Computed values

formula & symmetry & system & experimental value & theory & remark & calculated energy gap [eV] \\
\hline
c-boron arsenide & - & (110) facet, 6.8 Å slab & BAs (cubic, F-43m): band gap = 2.1 eV (single crystal, (110) face, approximate, interior of cleaved surface, p-type, possible tip-induced band bending, scanning tunnelling spectroscopy) & HSE06@PBE & - & 1.26 \\
Cs3K2NaP3H3 & R3 & - & - & HSE & - & 1.72 \\
Al2OSe2 & Imm2 & - & - & HSE & - & 4.21 \\
ZrP2O6F2 & P-3m1 & two-dimensional crystal, 1-layer-thick film & - & HSEsol & - & 6.07 \\
Ti3V & - & (110)-cut slab, about 11 Å thick, with zirconium in place of the outermost titanium & - & r²SCAN & - & 0.00 \\
Ti5Co3Al2 & P4/mmm & (110) facet, 6.1 Å slab & - & r²SCAN & doubtful & 0.00 \\
Pb3SnS3Se & R3m & (11-20) facet, 10.4 Å slab & - & GGA-PBEsol & doubtful: the cell's symmetry or starting geometry may have kept it from a lower structure & 0.51 \\
Co2PtSi2 & - & (100) film, about 13 Å thick (on the ordered crystal's own axes), with Ir for the outermost Co & - & HSE & - & 0.00 \\
L12 Ag3Au & Pm-3m & - & - & GGA-PBEsol & - & 0.00 \\
RbLiTeCl6 & P312 & - & - & HSE & - & 3.93 \\
Ni3Sn4 & R-3m & (10-11) facet, 10.5 Å slab & bulk Ni3Sn4 (C2/m): band gap = 0 eV (metallic, no gap) & HSE & - & 0.00 \\
Mg2YAg & F-43m & - & - & GGA-PBEsol & - & 0.00 \\